Computed values

orthorhombic Sr₂(PO₄)Cl (space group No. 57) / r²SCAN with spin–orbit coupling / SOC-induced valence-band spin splitting 0.00 meV / valence-band linear Rashba/Dresselhaus spin-splitting coefficient 0.00 eV Å / spin splitting Δ_CB 0.00 meV / spin-splitting coefficient α_CB 0.00 eV Å
monoclinic Li₂OsO₅ (space group No. 9) / r²SCAN with spin–orbit coupling / SOC-induced valence-band spin splitting 0.00 meV / spin splitting Δ_CB 32 meV
orthorhombic C₁₃H₁₆N₄O₂ (space group No. 18) / r²SCAN with spin–orbit coupling / SOC-induced valence-band spin splitting 0.00 meV / spin splitting Δ_CB 0.00 meV
KYGe2O6 (space group C2/c) / r²SCAN with spin–orbit coupling / SOC-induced valence-band spin splitting 0.00 meV / valence-band linear Rashba/Dresselhaus spin-splitting coefficient 0.00 eV Å / spin splitting Δ_CB 0.00 meV / spin-splitting coefficient α_CB 0.00 eV Å
tetragonal Cs₃GeCl₇ (space group No. 127) / r²SCAN with spin–orbit coupling / SOC-induced valence-band spin splitting 0.00 meV / valence-band linear Rashba/Dresselhaus spin-splitting coefficient 0.00 eV Å / spin splitting Δ_CB 0.00 meV / spin-splitting coefficient α_CB 0.00 eV Å
triclinic C₉H₁₀N₄O₃ (space group No. 2) / r²SCAN with spin–orbit coupling / SOC-induced valence-band spin splitting 0.00 meV / valence-band linear Rashba/Dresselhaus spin-splitting coefficient 0.00 eV Å / spin splitting Δ_CB 0.00 meV / spin-splitting coefficient α_CB 0.00 eV Å
ZnPtF6 (space group R-3) / r²SCAN with spin–orbit coupling / SOC-induced valence-band spin splitting 0.00 meV / valence-band linear Rashba/Dresselhaus spin-splitting coefficient 0.00 eV Å / spin splitting Δ_CB 0.00 meV / spin-splitting coefficient α_CB 0.00 eV Å
rhombohedral Li₄TaNb₃O₁₂ (space group No. 146) / r²SCAN with spin–orbit coupling / SOC-induced valence-band spin splitting 21 meV / valence-band linear Rashba/Dresselhaus spin-splitting coefficient 0.24 eV Å / spin splitting Δ_CB 67 meV
tetragonal Fr₂PCl₅ (space group No. 107) / r²SCAN with spin–orbit coupling / SOC-induced valence-band spin splitting 0.00 meV / spin splitting Δ_CB 0.00 meV
triclinic C₂₁H₁₆O (space group No. 2) / r²SCAN with spin–orbit coupling / SOC-induced valence-band spin splitting 0.00 meV / valence-band linear Rashba/Dresselhaus spin-splitting coefficient 0.00 eV Å / spin splitting Δ_CB 0.00 meV / spin-splitting coefficient α_CB 0.00 eV Å
orthorhombic SiSF₂ (space group No. 52) / r²SCAN with spin–orbit coupling / SOC-induced valence-band spin splitting 0.00 meV / valence-band linear Rashba/Dresselhaus spin-splitting coefficient 0.00 eV Å / spin splitting Δ_CB 0.00 meV / spin-splitting coefficient α_CB 0.00 eV Å
orthorhombic Li₄VN₃ (space group No. 73) / r²SCAN with spin–orbit coupling / SOC-induced valence-band spin splitting 0.00 meV / valence-band linear Rashba/Dresselhaus spin-splitting coefficient 0.00 eV Å / spin splitting Δ_CB 0.00 meV / spin-splitting coefficient α_CB 0.00 eV Å
triclinic C₁₅H₁₉NO (space group No. 2) / r²SCAN with spin–orbit coupling / SOC-induced valence-band spin splitting 0.00 meV / valence-band linear Rashba/Dresselhaus spin-splitting coefficient 0.00 eV Å / spin splitting Δ_CB 0.00 meV / spin-splitting coefficient α_CB 0.00 eV Å
triclinic C₁₄H₁₅FN₂O₂S (space group No. 2) / r²SCAN with spin–orbit coupling / SOC-induced valence-band spin splitting 0.00 meV / valence-band linear Rashba/Dresselhaus spin-splitting coefficient 0.00 eV Å / spin splitting Δ_CB 0.00 meV / spin-splitting coefficient α_CB 0.00 eV Å
triclinic Ge₂O₃F₂ (space group No. 2) / r²SCAN with spin–orbit coupling / SOC-induced valence-band spin splitting 0.00 meV / valence-band linear Rashba/Dresselhaus spin-splitting coefficient 0.00 eV Å / spin splitting Δ_CB 0.00 meV / spin-splitting coefficient α_CB 0.00 eV Å
monoclinic Ba₃Al₂As₄ (space group No. 15) / r²SCAN with spin–orbit coupling / SOC-induced valence-band spin splitting 0.00 meV / valence-band linear Rashba/Dresselhaus spin-splitting coefficient 0.00 eV Å / spin splitting Δ_CB 0.00 meV / spin-splitting coefficient α_CB 0.00 eV Å
LaAuOSe (space group P21) / r²SCAN with spin–orbit coupling / SOC-induced valence-band spin splitting 93 meV / valence-band linear Rashba/Dresselhaus spin-splitting coefficient 0.67 eV Å / spin splitting Δ_CB 7 meV / spin-splitting coefficient α_CB 0.22 eV Å
monoclinic C₁₅H₂₃NO (space group No. 5) / r²SCAN with spin–orbit coupling / SOC-induced valence-band spin splitting 0.00 meV / spin splitting Δ_CB 0.00 meV
UO2(H2AsO4)2·H2O (space group C2/c) / r²SCAN with spin–orbit coupling / SOC-induced valence-band spin splitting 0.00 meV / valence-band linear Rashba/Dresselhaus spin-splitting coefficient 0.00 eV Å / spin splitting Δ_CB 0.00 meV / spin-splitting coefficient α_CB 0.00 eV Å
orthorhombic Li₂LaTcN₄ (space group No. 31) / r²SCAN with spin–orbit coupling / SOC-induced valence-band spin splitting 0.00 meV / spin splitting Δ_CB 1 meV
orthorhombic CsPbBr₂Cl (space group No. 63) / r²SCAN with spin–orbit coupling / SOC-induced valence-band spin splitting 0.00 meV / valence-band linear Rashba/Dresselhaus spin-splitting coefficient 0.00 eV Å / spin splitting Δ_CB 0.00 meV / spin-splitting coefficient α_CB 0.00 eV Å
monoclinic Cd₂PdBr₈ (space group No. 12) / r²SCAN with spin–orbit coupling / SOC-induced valence-band spin splitting 0.00 meV / valence-band linear Rashba/Dresselhaus spin-splitting coefficient 0.00 eV Å / spin splitting Δ_CB 0.00 meV / spin-splitting coefficient α_CB 0.00 eV Å
full-Heusler Fe₂NbAl (space group No. 225) / r²SCAN with spin–orbit coupling / SOC-induced valence-band spin splitting 0.00 meV / valence-band linear Rashba/Dresselhaus spin-splitting coefficient 0.00 eV Å / spin splitting Δ_CB 0.00 meV / spin-splitting coefficient α_CB 0.00 eV Å
cubic ZnIn₂Se₄ (zinc indium selenide) (space group No. 227) / r²SCAN with spin–orbit coupling / SOC-induced valence-band spin splitting 0.00 meV / valence-band linear Rashba/Dresselhaus spin-splitting coefficient 0.00 eV Å / spin splitting Δ_CB 0.00 meV / spin-splitting coefficient α_CB 0.00 eV Å